With r2SCAN + SOC, we obtain for hole transport in Na2AgAs [Cmcm, No. 63] (remark: The undoped crystal's own electrons and holes change the coefficient by 10 μV/K or more up to 10¹⁸ per cm³ at 900 K, and the second set's often at heavier doping and lower temperature too. Those values hang on the gap, and on giving electrons and holes the same relaxation time. r2SCAN usually makes a gap too narrow. HSE06 gives these bands a gap of 1.22 eV) a thermoelectric power at 300 K and a carrier density of 1e+18 cm⁻³ of 549 μV/K, a thermoelectric power at 300 K and a carrier density of 1e+19 cm⁻³ of 356 μV/K, a thermoelectric power at 300 K and a carrier density of 1e+20 cm⁻³ of 185 μV/K and a thermoelectric power at 300 K and a carrier density of 1e+21 cm⁻³ of 49 μV/K.
Calculations on hole transport in BaVO3Cl [Pnma, No. 62] with r2SCAN + SOC yield a thermoelectric power at 300 K and a carrier density of 1e+18 cm⁻³ of 715 μV/K, a thermoelectric power at 300 K and a carrier density of 1e+19 cm⁻³ of 517 μV/K, a thermoelectric power at 300 K and a carrier density of 1e+20 cm⁻³ of 318 μV/K and a thermoelectric power at 300 K and a carrier density of 1e+21 cm⁻³ of 117 μV/K.
With HSE06 + SOC, we obtain for electrons in BeBr2 [Ibam] a thermoelectric power at 300 K and a carrier density of 1e+18 cm⁻³ of -436 μV/K, a thermoelectric power at 300 K and a carrier density of 1e+19 cm⁻³ of -246 μV/K, a thermoelectric power at 300 K and a carrier density of 1e+20 cm⁻³ of -96 μV/K and a thermoelectric power at 300 K and a carrier density of 1e+21 cm⁻³ of -45 μV/K.
Calculations on hole transport in AgBi3O2(PO4)2 [P1, No. 1] with HSE06 + SOC yield a thermoelectric power at 300 K and a carrier density of 1e+18 cm⁻³ of 659 μV/K, a thermoelectric power at 300 K and a carrier density of 1e+19 cm⁻³ of 461 μV/K, a thermoelectric power at 300 K and a carrier density of 1e+20 cm⁻³ of 268 μV/K and a thermoelectric power at 300 K and a carrier density of 1e+21 cm⁻³ of 98 μV/K.
Calculations on electrons in Rb3SiF7 [P4/mbm] with HSE06 + SOC yield a thermoelectric power at 300 K and a carrier density of 1e+18 cm⁻³ of -402 μV/K, a thermoelectric power at 300 K and a carrier density of 1e+19 cm⁻³ of -213 μV/K and a thermoelectric power at 300 K and a carrier density of 1e+20 cm⁻³ of -71 μV/K.
Calculations on electrons in BaTe3 [P-421m] with HSE06 + SOC yield a thermoelectric power at 300 K and a carrier density of 1e+18 cm⁻³ of -475 μV/K, a thermoelectric power at 300 K and a carrier density of 1e+19 cm⁻³ of -279 μV/K, a thermoelectric power at 300 K and a carrier density of 1e+20 cm⁻³ of -109 μV/K and a thermoelectric power at 300 K and a carrier density of 1e+21 cm⁻³ of -54 μV/K.
Calculations on hole transport in Cu3PO4 [I-42m, No. 121] with HSE06 + SOC yield a thermoelectric power at 300 K and a carrier density of 1e+18 cm⁻³ of 714 μV/K, a thermoelectric power at 300 K and a carrier density of 1e+19 cm⁻³ of 516 μV/K, a thermoelectric power at 300 K and a carrier density of 1e+20 cm⁻³ of 321 μV/K and a thermoelectric power at 300 K and a carrier density of 1e+21 cm⁻³ of 148 μV/K.
Calculations on electron carriers in hexagonal Dy(OH)3 with hybrid DFT (HSE06) yield a thermoelectric power at 300 K and a carrier density of 1e+18 cm⁻³ of -419 μV/K, a thermoelectric power at 300 K and a carrier density of 1e+19 cm⁻³ of -227 μV/K and a thermoelectric power at 300 K and a carrier density of 1e+20 cm⁻³ of -77 μV/K.
Calculations on electron carriers in LuBiO4 [P21/c, No. 14] with HSE06 + SOC yield a thermoelectric power at 300 K and a carrier density of 1e+18 cm⁻³ of -369 μV/K, a thermoelectric power at 300 K and a carrier density of 1e+19 cm⁻³ of -183 μV/K and a thermoelectric power at 300 K and a carrier density of 1e+20 cm⁻³ of -56 μV/K.
Calculations on electron carriers in Al5C3N [P63/mmc, No. 194] with HSE06 + SOC yield a thermoelectric power at 300 K and a carrier density of 1e+21 cm⁻³ of -27 μV/K.
With r2SCAN + SOC, we obtain for electron carriers in Sc3AsTe3 [P21/m, No. 11] (remark: The undoped crystal's own electrons and holes change the coefficient by 10 μV/K or more up to 10²⁰ per cm³ at 300 K, up to 10²¹ at 600 K and up to 10²¹ at 900 K, and the second set's often at heavier doping and lower temperature too. Those values hang on the overlap, and on giving electrons and holes the same relaxation time. r2SCAN can close a real gap) a thermoelectric power at 300 K and a carrier density of 1e+18 cm⁻³ of -7 μV/K, a thermoelectric power at 300 K and a carrier density of 1e+19 cm⁻³ of -8 μV/K, a thermoelectric power at 300 K and a carrier density of 1e+20 cm⁻³ of -15 μV/K and a thermoelectric power at 300 K and a carrier density of 1e+21 cm⁻³ of -13 μV/K.
With HSE06 + SOC, we obtain for hole transport in SrBi6V4O20 [P-1, No. 2] a thermoelectric power at 300 K and a carrier density of 1e+18 cm⁻³ of 681 μV/K, a thermoelectric power at 300 K and a carrier density of 1e+19 cm⁻³ of 482 μV/K, a thermoelectric power at 300 K and a carrier density of 1e+20 cm⁻³ of 284 μV/K and a thermoelectric power at 300 K and a carrier density of 1e+21 cm⁻³ of 83 μV/K.
With HSE06 + SOC, we obtain for holes in Ag2CdSnTe3S [Cm] a thermoelectric power at 300 K and a carrier density of 1e+18 cm⁻³ of 386 μV/K, a thermoelectric power at 300 K and a carrier density of 1e+19 cm⁻³ of 208 μV/K, a thermoelectric power at 300 K and a carrier density of 1e+20 cm⁻³ of 96 μV/K and a thermoelectric power at 300 K and a carrier density of 1e+21 cm⁻³ of 55 μV/K.
With r2SCAN + SOC, we obtain for electron carriers in Mg2AuGaSe4 [I-42m, No. 121] a thermoelectric power at 300 K and a carrier density of 1e+18 cm⁻³ of -253 μV/K, a thermoelectric power at 300 K and a carrier density of 1e+19 cm⁻³ of -94 μV/K and a thermoelectric power at 300 K and a carrier density of 1e+20 cm⁻³ of -25 μV/K.
With HSE06 + SOC, we obtain for electron carriers in SrBe3O4 [P-62c, No. 190] a thermoelectric power at 300 K and a carrier density of 1e+18 cm⁻³ of -402 μV/K, a thermoelectric power at 300 K and a carrier density of 1e+19 cm⁻³ of -211 μV/K and a thermoelectric power at 300 K and a carrier density of 1e+20 cm⁻³ of -68 μV/K.
With HSE06 + SOC, we obtain for electron carriers in Cu2HgSiSe2S2 [Fmm2, No. 42] a thermoelectric power at 300 K and a carrier density of 1e+18 cm⁻³ of -276 μV/K, a thermoelectric power at 300 K and a carrier density of 1e+19 cm⁻³ of -109 μV/K and a thermoelectric power at 300 K and a carrier density of 1e+20 cm⁻³ of -44 μV/K.
Calculations on electron carriers in hexagonal BaBr2 [P-62m, No. 189] with HSE06 + SOC yield a thermoelectric power at 300 K and a carrier density of 1e+18 cm⁻³ of -413 μV/K, a thermoelectric power at 300 K and a carrier density of 1e+19 cm⁻³ of -222 μV/K and a thermoelectric power at 300 K and a carrier density of 1e+20 cm⁻³ of -75 μV/K.
With r2SCAN + SOC, we obtain for electrons in In(NO3)3 [Cc] (remark: The electrons are so heavy that they may hop rather than move in bands, which the calculation assumes) a thermoelectric power at 300 K and a carrier density of 1e+18 cm⁻³ of -749 μV/K, a thermoelectric power at 300 K and a carrier density of 1e+19 cm⁻³ of -550 μV/K, a thermoelectric power at 300 K and a carrier density of 1e+20 cm⁻³ of -351 μV/K and a thermoelectric power at 300 K and a carrier density of 1e+21 cm⁻³ of -145 μV/K.
Calculations on electron carriers in SrLa2Ta2N6 [I4/mmm, No. 139] with HSE06 + SOC yield a thermoelectric power at 300 K and a carrier density of 1e+18 cm⁻³ of -560 μV/K, a thermoelectric power at 300 K and a carrier density of 1e+19 cm⁻³ of -362 μV/K, a thermoelectric power at 300 K and a carrier density of 1e+20 cm⁻³ of -171 μV/K and a thermoelectric power at 300 K and a carrier density of 1e+21 cm⁻³ of -33 μV/K.
Calculations on electron carriers in LBO (LiB3O5) [Pna21, No. 33] with HSE06 + SOC yield a thermoelectric power at 300 K and a carrier density of 1e+18 cm⁻³ of -549 μV/K, a thermoelectric power at 300 K and a carrier density of 1e+19 cm⁻³ of -358 μV/K, a thermoelectric power at 300 K and a carrier density of 1e+20 cm⁻³ of -212 μV/K and a thermoelectric power at 300 K and a carrier density of 1e+21 cm⁻³ of -101 μV/K.
With r2SCAN + SOC, we obtain for electron carriers in Ca2ZnP2 [Cmc21, No. 36] a thermoelectric power at 300 K and a carrier density of 1e+18 cm⁻³ of -417 μV/K, a thermoelectric power at 300 K and a carrier density of 1e+19 cm⁻³ of -225 μV/K, a thermoelectric power at 300 K and a carrier density of 1e+20 cm⁻³ of -76 μV/K and a thermoelectric power at 300 K and a carrier density of 1e+21 cm⁻³ of -43 μV/K.
With HSE06 + SOC, we obtain for hole transport in La2AlN3 [C2/c, No. 15] a thermoelectric power at 300 K and a carrier density of 1e+18 cm⁻³ of 615 μV/K, a thermoelectric power at 300 K and a carrier density of 1e+19 cm⁻³ of 417 μV/K, a thermoelectric power at 300 K and a carrier density of 1e+20 cm⁻³ of 224 μV/K and a thermoelectric power at 300 K and a carrier density of 1e+21 cm⁻³ of 74 μV/K.
Calculations on electron carriers in Y2TiMoO8 [I-4, No. 82] with r2SCAN + SOC yield a thermoelectric power at 300 K and a carrier density of 1e+18 cm⁻³ of -699 μV/K, a thermoelectric power at 300 K and a carrier density of 1e+19 cm⁻³ of -501 μV/K, a thermoelectric power at 300 K and a carrier density of 1e+20 cm⁻³ of -303 μV/K and a thermoelectric power at 300 K and a carrier density of 1e+21 cm⁻³ of -118 μV/K.
Calculations on electron carriers in HfZrO4 [P21/c, No. 14] with HSE06 + SOC yield a thermoelectric power at 300 K and a carrier density of 1e+18 cm⁻³ of -578 μV/K, a thermoelectric power at 300 K and a carrier density of 1e+19 cm⁻³ of -384 μV/K, a thermoelectric power at 300 K and a carrier density of 1e+20 cm⁻³ of -215 μV/K and a thermoelectric power at 300 K and a carrier density of 1e+21 cm⁻³ of -108 μV/K.